Simulation summary

According to r2SCAN, an O vacancy with added F near the interface of amorphous HfO2 on amorphous Al2O3 (1.9 Å into the amorphous Al2O3 from interface 1) (remark: one site in one model; shallow levels aren't counted) has a charge state stable throughout the band gap of amorphous HfO2 of 1 e.